According to PET-OMat-S (machine-learned potential), Nb substituting for Ta (site 2 of 4) in Ta4WC2N3 (P3m1) (1 in 16) has a substitution energy of 0.14 eV. At the r²SCAN level, Ru substituting for Nb in Sr2AlNbO6 (Fm-3m) (1 in 4) (remark: doubtful: two programs disagree under PBEsol) shows a largest spin moment on one atom of 1.973 μB. According to PET-OMAD-S (machine-learned potential), a neutral Rh interstitial in Rh2Al3 (P-3m1) (30-atom cell, Al-rich) has a formation energy of -0.64 eV. At the HSE level, a Bi$_{\mathrm{Te}}$ center in Ag$_{2}$ZnSnS$_{3}$Te (P1, no. 1) (on 1 of 5 sublattice sites) shows a calculated gap between filled and empty levels of 0.608 eV, a net spin moment of the cell of 1 μB and a largest spin moment on one atom of 0.287 μB. At the MACE-MPA-0 (machine-learned potential) level, a Co$_{\mathrm{Ir}}$ center in LaCuIrGe$_{2}$ (I$\bar{4}$m2, no. 119) (on 1 of 5 sublattice sites) shows a substitution energy of 0.29 eV. According to GGA-PBEsol, the Ti$_{4}$In (010) surface (Immm, no. 71) (thickness t = 7.8 Å) has a density of states within about 0.2 eV of the Fermi level of 1.814 states/eV per atom. At the GGA-PBEsol level, the Sc$_{6}$Sb$_{5}$Se (010) surface (C2/m, no. 12) (thickness t = 12.2 Å) shows a surface energy of 1.16 J/m2. At the r2SCAN+rVV10 level, a neutral Ge vacancy (site 2 of 2) in TiGe3O8 (P2/m) (48-atom cell) shows a calculated gap between filled and empty levels of 0.359 eV. According to SOGGA11, a Ba$_{\mathrm{Ca}}$ center in Ca$_{2}$AgGa$_{6}$Sn (C222, no. 21) (on 1 of 6 sublattice sites) (remark: doubtful: it includes the strain energy of another functional's geometry) has a substitution energy of -0.23 eV. At the GGA-PBEsol level, a Va$_{\mathrm{Ga}}^{0}$ center (5-fold site) in Ba$_{2}$Zn$_{4}$Ga$_{3}$Si (P$\bar{4}$m2, no. 115) (30-atom host supercell, chemical potentials taken from the elemental phases) shows a formation energy of 1.59 eV. At the r²SCAN level, the (100) surface of Np2Ni2In (P4/mbm) (3.5 Å film) (remark: not the ground state; doubtful: it includes the strain energy of another functional's geometry) shows a surface energy of 1.21 J/m2. At the HSE level, a neutral Mg interstitial in Mg2ZnO3 (Ama2) (24-atom cell) shows a calculated widest gap near the Fermi level of 3.520 eV and a calculated gap between filled and empty levels of 3.520 eV. At the HSEsol level, a sheet of CuAsF5 (C2/c) (1 layer) (remark: not the ground state) shows an electron affinity of 5.96 eV. According to r²SCAN, an As$_{\mathrm{S}}$ center in Rb$_{2}$NiS$_{2}$ (Immm, no. 71) (6.25% As substitution) has a net spin moment of the cell of 1 μB and a largest spin moment on one atom of 0.322 μB. At the LDA level, a neutral In vacancy (next to 4 P) in In2Al6P5As3 (P3m1) (64-atom cell) (remark: doubtful: the moment doesn't fit the electron count, so bands are partly filled on this k-mesh) shows a net spin moment of the cell of 0.778 μB and a largest spin moment on one atom of 0.556 μB. At the HSE level, BeZnTe$_{2}$ (Pmn2$_{1}$, no. 31) shows a formation energy of -0.54 eV/atom.